First-principles data

We ran DFT-r2SCAN on AuPdTi₂ (P4/mmm) and found that its volume is 16.1 A^3/atom.
When Co₂MnHf₈ (C2/m) is calculated with DFT-r2SCAN, the volume is 18.7 A^3/atom.
When AlPd₅Mn (P4/mmm) is calculated with DFT-r2SCAN, the volume is 15.4 A^3/atom.
When Ba3SrCa4 (Pmn21) is calculated with DFT-r2SCAN, the volume is 52.7 A^3/atom.
When FeBaO₂Br (C2/m) is calculated with r²SCAN+U, the volume is 21.5 A^3/atom.
We ran r²SCAN+rVV10 on K₆H₄S (Cmcm) and found that its volume is 24.9 A^3/atom.
We ran DFT-r2SCAN on Zn₃Au₄Y₂ (Cmce) and found that its volume is 19.0 A^3/atom.
When ScLa₃P₅ (P6₃/mcm) is calculated with DFT-r2SCAN, the volume is 22.2 A^3/atom.